First-principles data

[EAM (force field)] CoPt₂Cu₂ in R3m (remark: without LO-TO splitting): ω_max(Γ) = 267 1/cm
[GGA-PBEsol] HfPd₉Sn₂ in P4/mmm, substitutional Zn impurity at the Sn site, 1 in 4: energy of substitution = 0.8 eV
[LDA] InAl₃As₃Sb in Cm, (0 1 0) surface plane, 6.3 Å film: ionisation energy = 5.3 eV
[r²SCAN] Ga₂AlAs₃ in F222: E_f = 0.0 eV atom⁻¹
[r²SCAN] AlN (aluminium nitride), substitutional Nb impurity at the Al site, 1 in 24: lattice constant a = 3.131 Å, unit-cell parameter c = 4.976 Å, mean distance between the dopant and its 4 nearest neighbours = 2.100 Å, ΔV_atom/V_atom = 1.528 %
[r²SCAN+SOC] Sc₅Pd₄Au in P4/mmm, (1 0 1) surface plane, 12.8 Å film: DOS near E_F (about ±0.2 eV) = 0.652 states/eV per atom
[r²SCAN+SOC] Ta₃Mo in I4/mmm, (1 0 0) surface plane, 4.6 Å film: surface energy per unit area = 2.7 J/m^2
[PET-MAD-S 1.6+D3(BJ) (machine-learned potential)] Mg₂Al₂S₃Te₂ in P3̄m1: lowest Γ-point phonon frequency excluding acoustic modes (imaginary reported as negative) = 32.04 1/cm
[r²SCAN] Al₃BNP₃ in Cm: harmonic mean of the directional hole effective masses = 0.363 m_0
[SevenNet-0 (machine-learned potential)] ScInSe₂ in R3m: mean atomic volume = 26 Å^3/atom
[HSE] W₅Si₃ (pentatungsten trisilicide) in C2/c, substitutional Hf impurity at the W site (15-fold site), 1 in 20: energy of substitution = -1.4 eV
[HSE] Sc₄HfNi₅ in P4/mmm: DOS near E_F (about ±0.2 eV) = 0.545 states/eV per atom
[r²SCAN] NaBa₄B₃N₆ in Im3̄m, substitutional P impurity at the N site, 1 in 12: lattice constant a = 8.045 Å, average nearest-neighbor distance at the doped site = 1.754 Å, ΔV_atom/V_atom = 5.101 %
[HSE] Ga₃P₂As in Pmn2₁, neutral Ga vacancy (next to 1 As and 3 P), 24-atom cell, from the pure elements (remark: doubtful: it includes the strain energy of another functional's geometry): energy of formation = 5.0 eV
[r²SCAN] Zn3CoTe4O12 in P-1: E_f = -1.2 eV atom⁻¹
[TM] VIr₂Al₈ in Immm: calculated electronic band gap = 0.0 eV
[HSE] NbWMo₁₄ in P4/mmm, neutral Mo vacancy (site 5 of 5), 32-atom cell, from the pure elements (remark: doubtful: it includes the strain energy of another functional's geometry): energy of formation = 3.8 eV
[r²SCAN] CoPtCu2 in P4mm, (110) surface, 5.6 Å film: surface energy per unit area = 2.0 J/m^2
[r²SCAN+SOC] In₁₂Al₁₁GeP₂₀Sb₄ in P3m1: DOS near E_F (about ±0.4 eV) = 0.077 states/eV per atom
[r²SCAN] InGaP2 in P-4m2, neutral P vacancy (site 4 of 4), 32-atom cell, from the pure elements (remark: doubtful: the cell, or its vacuum, may be too small for this result): energy of formation = 3.4 eV
[mBEEF] post-perovskite MgGeO3 in Cmcm, P substituting for Mg, 1 in 6: net μ_spin per cell = 1 μ_B, maximum local spin moment = 0.374 μ_B
[r²SCAN+SOC] Au2Sn in I4/mmm, (100) surface, 13.0 Å film (remark: doubtful: it includes the strain energy of another functional's geometry): surface energy per unit area = 0.7 J/m^2
[GGA-PBEsol] Y₄ScSb₅ in I4/m (remark: without LO-TO splitting): ω_max(Γ) = 196 1/cm
[r²SCAN] Hf₃MoRu₂ in P4/mmm, (1 1 0) surface plane, 9.1 Å film: DOS near E_F (about ±0.2 eV) = 0.969 states/eV per atom